Computed values

| formula | symmetry | case | method | remark | surface energy [J/m2] | experiment |
|---|---|---|---|---|---|---|
| NiAl3 (nickel trialuminide) | C2/m, #12 | (010) slab, 5.6-Å-thick slab | r2SCAN | doubtful: it includes the strain energy of another functional's geometry | 1.34 | - |
| LuSc2N3 | Immm, #71 | (010) slab, 9.2-Å-thick slab | PBE | - | 1.14 | - |
| marcasite iron ditelluride | - | (001) slab, 5.8-Å-thick slab | SevenNet-l3i5 (machine-learned potential) | - | 0.57 | - |
| L10 NiFe | P4/mmm, #123 | (110) slab, 10.5-Å-thick slab | r2SCAN | doubtful: it includes the strain energy of another functional's geometry | 2.59 | - |
| Sn4Ge3 | C2/m, #12 | (001) slab, 18.5-Å-thick slab | PBE | - | 0.29 | - |
| L10 NiCu | - | (110) slab, 14.2-Å-thick slab | BLYP | - | 1.60 | - |
| Au2CuSn | P4mm | (110) surface, 10.1 Å film | PBEsol | - | 0.67 | - |
| Cu2InAlO4 | P-3m1, #164 | (10-10) slab, 5.3-Å-thick slab | MACE-MPA-0 (machine-learned potential) | - | 0.56 | - |
| ZnTe | F-43m | (110) surface, 4.2 Å film | PET-OMat-S (machine-learned potential) | - | 0.18 | surface energy = 0.56 J/m² ((110) face, fracture energy, fracture experiments) |
| rutile vanadium dioxide | P42/mnm, #136 | (100) slab, 4.6-Å-thick slab | PET-OMat-S (machine-learned potential) | - | 1.00 | - |
| Ba2LaNbO6 | C2/m | (010) surface, 9.1 Å film | WC | doubtful: it includes the strain energy of another functional's geometry | 1.21 | - |
| ZrTiN2 | P4/mmm | (110) surface, 8.8 Å film | PBEsol | - | 1.50 | - |
| CoNiSi4 | P4/mmm | (101) surface, 9.2 Å film | PBE | doubtful: it includes the strain energy of another functional's geometry | 1.28 | - |
| CoAgAl4 | R-3m | (11-20) surface, 4.1 Å film | r2SCAN | doubtful: it includes the strain energy of another functional's geometry | 1.33 | - |
| SrLaGaO4 (strontium lanthanum gallate) | I4mm, #107 | (100) slab, 9.6-Å-thick slab | PBE | doubtful: it includes the strain energy of another functional's geometry | 1.06 | - |
| MgO | Fm-3m | (110) surface, 10.4 Å film | r2SCAN | - | 2.49 | MgO (Fm-3m): mean surface energy = 1.2 J/m² (approximate) |
| Pd2Ga | Pnma, #62 | (001) slab, 11.7-Å-thick slab | r2SCAN+rVV10 | doubtful: it includes the strain energy of another functional's geometry | 1.86 | - |
| Rb2LiRhCl6 | P-3m1, #164 | (10-10) slab, 6.0-Å-thick slab | PBEsol | - | 0.12 | - |
| Sc2GaN3 | P-3m1 | (10-10) surface, 5.4 Å film | PBEsol | - | 2.14 | - |
| corundum (alumina) | - | (0001) slab, 4.4-Å-thick slab | PBEsol+D3(BJ) | doubtful: it includes the strain energy of another functional's geometry | 2.50 | Al2O3 (R-3c): mean surface energy = 1 J/m² (from equilibrium with liquid nickel, sessile drop) |
| ordered AlP0.5As0.5 | R3m, #160 | (11-20) slab, 5.9-Å-thick slab | PBEsol | - | 0.94 | - |
| AlBN2 | Pmc21, #26 | (010) slab, 10.1-Å-thick slab | PBE | - | 2.71 | - |
| ordered Mg0.5Cd0.5Se | P3m1, #156 | (11-20) slab, 8.5-Å-thick slab | PET-OMAD-S (machine-learned potential) | - | 0.37 | - |
| ordered ZnS0.5Se0.5 | R3m, #160 | (11-20) slab, 7.8-Å-thick slab | Stillinger-Weber (force field) | - | 1.04 | - |
| MgAg2 | C2/m, #12 | (110) slab, 8.9-Å-thick slab | EAM (force field) | - | 0.80 | - |
| RbHg2 | Imma, #74 | (100) slab, 8.0-Å-thick slab | MACE-MPA-0 (machine-learned potential) | - | 0.18 | - |
| MgHgTe2 | R3m | (11-20) surface, 9.2 Å film | rVV10 | doubtful: it includes the strain energy of another functional's geometry | 0.35 | - |
| SnGeSb2Te5 | Cm | (010) surface, 9.3 Å film | r2SCAN | - | 0.21 | - |
| InGaS3 | R3c, #161 | (11-20) slab, 6.4-Å-thick slab | PBEsol | - | 0.43 | - |
| NbP (niobium phosphide) | I41md, #109 | (110) slab, 3.5-Å-thick slab | PBE | doubtful: it includes the strain energy of another functional's geometry | 2.13 | - |
| hcp cadmium | P63/mmc, #194 | (10-10) slab, 10.2-Å-thick slab | RPBE+D3 | doubtful: it includes the strain energy of another functional's geometry | 0.49 | Cd (phase not stated): mean surface energy = 0.67 J/m² (573 K) |
| NiS (nickel(II) sulfide) | P42/mmc, #131 | (101) slab, 14.2-Å-thick slab | SCAN | doubtful: it includes the strain energy of another functional's geometry | 0.93 | - |